At the r2SCAN+rVV10 level, one triplet O2 molecule in glassy Ta2O5 (at one cell's lowest site, centred 2.25 Å from the nearest atom of the undisturbed glass, closest contact O to O 2.41 Å, at rest) (remark: a learned potential made the glass; the search can miss sites where the gas takes an electron or reacts) shows an atoms-in-molecules (AIM) net molecular charge of -0.04 e, an on-molecule spin as a fraction of the free-molecule spin (S/S_free) of 0.97, a length of the intramolecular bond (r_intra) of 1.220 Å, a largest shift in position of a host atom of 0.24 Å and a strain energy of the glass network of 0.19 eV.

According to r2SCAN+rVV10, one H2O molecule in borosilicate glass with four B to 15 Si (modelled as Si30B8O72) (at one cell's lowest site, centred 2.14 Å from the nearest atom of the undisturbed glass, closest contact O to B 1.79 Å, at rest) (remark: the glass is a bond-switching model) has an atoms-in-molecules (AIM) net molecular charge of 0.04 e, a bond length (maximum over the molecule's bonds) of 0.973 Å, a largest shift in position of a host atom of 0.32 Å and a strain energy of the glass network of 0.72 eV.

At the r2SCAN+rVV10 level, one triplet O2 molecule in glassy GeSe2 (at one cell's lowest site, centred 3.32 Å from the nearest atom of the undisturbed glass, closest contact O to Se 3.17 Å, at rest) (remark: a learned potential made the glass; the search can miss sites where the gas takes an electron or reacts) shows an atoms-in-molecules (AIM) net molecular charge of -0.10 e, an on-molecule spin as a fraction of the free-molecule spin (S/S_free) of 0.97, a length of the intramolecular bond (r_intra) of 1.232 Å, a largest shift in position of a host atom of 0.13 Å and a strain energy of the glass network of 0.01 eV.

At the r2SCAN+rVV10 level, one N2 molecule in glassy MgSiO3 (at one cell's lowest site, centred 2.36 Å from the nearest atom of the undisturbed glass, closest contact N to Mg 2.30 Å, at rest) (remark: a learned potential made the glass) shows an atoms-in-molecules (AIM) net molecular charge of -0.09 e, a length of the intramolecular bond (r_intra) of 1.111 Å, a largest shift in position of a host atom of 0.28 Å and a strain energy of the glass network of 0.31 eV.

At the r2SCAN+rVV10 level, one triplet O2 molecule in amorphous HfO2 (at one cell's lowest site, centred 2.2 Å from the nearest atom of the undisturbed glass, closest contact O to O 2.45 Å, at rest) (remark: a learned potential made the glass; the search can miss sites where the gas takes an electron or reacts) shows an atoms-in-molecules (AIM) net molecular charge of -0.18 e, an on-molecule spin as a fraction of the free-molecule spin (S/S_free) of 0.90, a length of the intramolecular bond (r_intra) of 1.230 Å, a largest shift in position of a host atom of 0.29 Å and a strain energy of the glass network of 0.33 eV.

At the r2SCAN+rVV10 level, one NO molecule in glassy TiSi2O6 (at one cell's bottleneck, in a ring of 7 Si and 7 O atoms, centred 1.76 Å from the nearest atom of the undisturbed glass, closest contact N to O 2.48 Å, at the transition state) (remark: a learned potential made the glass; the search can miss sites where the gas takes an electron or reacts) shows an atoms-in-molecules (AIM) net molecular charge of -0.06 e, an on-molecule spin as a fraction of the free-molecule spin (S/S_free) of 0.97, a length of the intramolecular bond (r_intra) of 1.171 Å, a largest shift in position of a host atom of 0.99 Å and a strain energy of the glass network of 0.30 eV.

At the r2SCAN+rVV10 level, one HCl molecule in glassy GeS2 (at one cell's lowest site, centred 3.56 Å from the nearest atom of the undisturbed glass, closest contact H to S 2.37 Å, at rest) (remark: a learned potential made the glass; for the intact gas, which may also react with the glass) shows an atoms-in-molecules (AIM) net molecular charge of -0.04 e, a length of the intramolecular bond (r_intra) of 1.301 Å, a largest shift in position of a host atom of 0.06 Å and a strain energy of the glass network of 0.01 eV.

According to r2SCAN+rVV10, one N2 molecule in glassy Na2Si2O5 (at one cell's bottleneck, centred 0.74 Å from the nearest atom of the undisturbed glass, closest contact N to Na 2.34 Å, at the transition state) (remark: a learned potential made the glass; bonds of the glass change; what the saddle joins is unconfirmed; the barrier is only a lower bound for its path; one of the path's saddles is unconfirmed, so the barrier may be too low; a lower path may be missing) has an atoms-in-molecules (AIM) net molecular charge of -0.06 e, a length of the intramolecular bond (r_intra) of 1.114 Å, a largest shift in position of a host atom of 1.73 Å and a strain energy of the glass network of 0.96 eV.

According to r2SCAN+rVV10, one N2 molecule in glassy Nb2O5 (at one cell's bottleneck, in a ring of 5 Nb and 5 O atoms, centred 1.98 Å from the nearest atom of the undisturbed glass, closest contact N to O 2.29 Å, at the transition state) (remark: a learned potential made the glass; bonds of the glass change) has an atoms-in-molecules (AIM) net molecular charge of -0.09 e, a length of the intramolecular bond (r_intra) of 1.117 Å, a largest shift in position of a host atom of 0.74 Å, a strain energy of the glass network of 1.14 eV and a residual strain energy after gas removal of 0.11 eV.

According to r2SCAN+rVV10, one NH3 molecule in carbon-doped oxide (SiCOH) with one CH3 for every three Si (amorphous Si30C10O55H30 model) (at one cell's bottleneck, centred 1.11 Å from the nearest atom of the undisturbed glass, closest contact H to H 2.08 Å, at the transition state) (remark: the glass is a bond-switching model; a lower path may be missing; the top is approximate, as no saddle converged) has an atoms-in-molecules (AIM) net molecular charge of 0.01 e, a bond length (maximum over the molecule's bonds) of 1.018 Å, a largest shift in position of a host atom of 1.82 Å and a strain energy of the glass network of 0.53 eV.